{"compound": "I2 Te2 Th1", "space_group": "No. 12", "system": "atomically thin sheet, 1 layer", "method": "HSE", "computed smallest valence-to-conduction band gap at the same k-point [eV]": 2.255}
{"compound": "D03 Fe3Co", "space_group": "No. 225", "method": "GGA-PBEsol", "cell volume per atom [Å^3/atom]": 11.0}
{"compound": "Br1 Cd2 Cl3", "space_group": "No. 156", "system": "substitutional oxygen impurity at the bromine site (O_{Br}), 1 in 4", "method": "r²SCANh+D4", "remark": "doubtful", "computed widest gap in the density of states around EF [eV]": 2.273}
{"compound": "Cd1 Ge2 Hg1 Sr4", "space_group": "No. 166", "method": "GGA-PBEsol", "lattice parameter a [angstrom]": 5.455, "unit-cell edge length c [angstrom]": 26.74}
{"compound": "Nb1 S7 Se1 W3", "space_group": "No. 156", "system": "neutral sulfur monovacancy (V_{S}) (site 4 of 7), 36-atom cell", "method": "PBE+D3(BJ)", "density of states within about 0.4 eV of the Fermi energy [states/eV per atom]": 0.195}
{"compound": "Cs1 H2 Rb1", "space_group": "No. 166", "system": "(11-20) surface, 11.0 Å film", "method": "PBE+D3(BJ)", "surface energy γ [J m⁻²]": 0.34}
{"compound": "Ba1 F1 Li1 Te1", "space_group": "No. 129", "system": "(100) surface, 8.9 Å film", "method": "rSCAN", "computed smallest valence-to-conduction band gap at the same k-point [eV]": 2.389}
{"compound": "Ge2 Pd1 Pt1", "space_group": "No. 31", "system": "(010) surface, 5.7 Å film", "method": "PET-MAD-S 1.6 (machine-learned potential)", "surface energy γ [J m⁻²]": 1.38}
{"compound": "Mo1 S5 Te1 W2", "space_group": "No. 8", "method": "r²SCAN+D3(BJ)", "lattice parameter a [angstrom]": 13.01, "b lattice parameter [angstrom]": 3.233, "unit-cell edge length c [angstrom]": 9.915}
{"compound": "As1 Ca1 Fe2 P1", "space_group": "No. 107", "system": "(100) surface, 3.9 Å film", "method": "GGA-PBEsol", "density of states within about 0.2 eV of the Fermi energy [states/eV per atom]": 0.987, "spin polarisation of the electronic states near the Fermi level [%]": -37.37, "maximum spin magnetic moment on a single atom [Bohr magnetons]": 1.811}
{"compound": "SnS2", "space_group": "I-42d", "system": "(110) surface, 6.5 Å film", "method": "GGA-PBE", "CBM depth below vacuum [eV]": 4.96, "observed": "SnS2 (P-3m1): electron affinity = 4.24 eV"}
{"compound": "Br3 Cd1 Hg3 I5", "space_group": "No. 25", "method": "DFT-LDA", "enthalpy of formation [eV per atom]": -0.77}
{"compound": "Al1 B1 N1 P1", "space_group": "No. 156", "system": "substitutional gallium impurity at the aluminum site (Ga_{Al}), 1 in 9", "method": "SevenNet-0+D3(BJ) (machine-learned potential)", "substitutional energy [eV]": 1.44}
{"compound": "B2 Fe1 Ni1", "space_group": "No. 26", "system": "(010) surface, 7.8 Å film", "method": "GGA-PBEsol", "remark": "doubtful", "mean nearest-neighbour (NN) spacing [angstrom]": 1.913, "z_max − z_min of the slab's atomic positions [angstrom]": 6.600, "shortest interatomic distance d_min [angstrom]": 1.707}
{"compound": "zinc-blende ZnSe", "space_group": "No. 216", "system": "(110) surface, 15.9 Å film", "method": "MACE-MPA-0+D3(BJ) (machine-learned potential)", "surface energy γ [J m⁻²]": 0.56, "observed": "surface energy = 0.6 J/m² ((110) face, fracture energy, fracture experiments)"}
{"compound": "wurtzite lithium bromide", "space_group": "No. 186", "system": "neutral lithium monovacancy (V_{Li}), 36-atom cell", "method": "r²SCAN", "average outward relaxation of the first-neighbor shell around the defect [angstrom]": 0.024, "maximum displacement of a host atom from its unrelaxed position [angstrom]": 0.045}